DFT results

## Co2MnIn in P4/mmm, no. 123
r²SCAN+SOC results
orbital moments (spins along c, Mn): 0.012 μB
orbital moments (spins along a, Mn): 0.016 μB

## Ti6Mn5Fe in Immm
r²SCAN+SOC results
orbital moments (spins along b, Fe): 0.031 μB
orbital moments (spins along c, Fe): 0.033 μB

## Sc2CoPt9 in P4/mmm
r²SCAN+SOC results
orbital moments (spins along c, Co): 0.067 μB
orbital moments (spins along a, Co): 0.070 μB

## TiFeCo6 in P4/mmm, no. 123
r²SCAN+SOC results
orbital moments (spins along c, Ti): -0.018 μB
orbital moments (spins along c, Fe): 0.053 μB
orbital moments (spins along a, Ti): -0.018 μB
orbital moments (spins along a, Fe): 0.053 μB

## Zr2Ni15Zn2 in R-3m, no. 166
r²SCAN+SOC results
orbital moments (spins along a, Zr): -0.006 μB

## Sc2MnZn3 in P63/mmc
r²SCAN+SOC results
orbital moments (spins along c, Mn): 0.010 μB
orbital moments (spins along a, Mn): 0.007 μB

## Zr4MnCu3 in P4/mmm, no. 123
r²SCAN+SOC results
orbital moments (spins along c, Mn): -0.007 μB
orbital moments (spins along a, Mn): 0.000 μB

## AlSnIrO6 in P-31c
r²SCAN+SOC results
orbital moments (spins along c, O): 0.015 μB
orbital moments (spins along [1 −1 0], O): 0.015 μB